Calculated properties

crystal & functional & remark & surface reaction energy ΔE, each adsorbate in its own cell [eV] \\
\hline
the reaction Al(CH3)2Cl* + TiI4* → Al(CH3)2ClI* + TiI3* on Al-terminated Al3Ti(110) & optB88-vdW//rev-vdW-DF2 & this method puts whole depositions too far uphill; an adsorbate has partly split & -0.18 \\